Compound & Space group & System & Method & Result & experimental value \\
\hline
samarium oxysulfide (Sm$_{2}$O$_{2}$S) & P-3m1 & - & PBEsol+U+SOC & net magnetic moment μ 2.0 μB per atom & - \\
As1 Cu1 Ga3 P1 Te2 & I2$_{1}$2$_{1}$2$_{1}$ & - & DFT (PBEsol) & enthalpy of formation -0.3 eV per atom & - \\
Cu3 Ni7 (100) & C2/m & thickness t = 12.3 Å & DFT (r2SCAN) & workfunction 4.6 eV & - \\
Cs1 Li1 Mg1 S2 & I-4m2 & - & hybrid DFT (HSE06) & calculated largest energy gap near the Fermi level 4.345 eV; calculated energy of the lowest unoccupied state relative to the highest occupied state 4.345 eV & - \\
Cu7 Ni2 (10-10) & P-31m & thickness t = 15.0 Å & r²SCAN+rVV10 & density of states N(E) averaged over approximately E$_{F}$ ± 0.2 eV 0.536 states/eV per atom & - \\
Mg1 O2 Zn1 & C222 & neutral missing O atom (site 1 of 2), 24-atom cell, μ$_{i}$ = μ$_{i}$(pure element) & DFT (PBEsol) & E$_{form}$ 4.8 eV & - \\
Mo3 Nb2 Ti1 & Cmm2 & - & DFT (r2SCAN) & a 3.194 Å; lattice parameter b 4.541 Å; length of lattice vector c 13.67 Å & - \\
C4 Hf2 Nb1 Ta1 & I4/mmm & neutral interstitial N, 32-atom supercell & rVV10 & density of states N(E) averaged over approximately E$_{F}$ ± 0.4 eV 0.279 states/eV per atom & - \\
Br1 Cl2 Li1 Mg1 & P2$_{1}$/m & - & sX-LDA & calculated band-gap energy 5.5 eV & - \\
Cd4MnSe4Te & I-4 & neutral Te-on-Se antisite, 30-atom cell & hybrid DFT (HSE06) & average displacement of first-nearest-neighbor atoms away from the defect site 0.139 Å; maximum host-atom displacement 0.178 Å & - \\
Al4 Ir2 Ni1 Ru1 (110) & P4mm & thickness t = 6.3 Å & BLYP & density of states N(E) averaged over approximately E$_{F}$ ± 0.2 eV 0.517 states/eV per atom & - \\
chalcopyrite ZnSiP2 & I-42d & - & MACE-MPA-0 (machine-learned potential) & elastic modulus C$_{44}$ 57.35 GPa; Poisson's ratio (Hill) 0.295; longitudinal wave velocity of the polycrystalline aggregate 6.749 km/s; v$_{t}$ (polycrystal) 3.637 km/s; Debye temperature from elastic constants 448.4 K & Debye temperature = 445 K (chalcopyrite, calorimetric, 0 K value, low-temperature specific heat) \\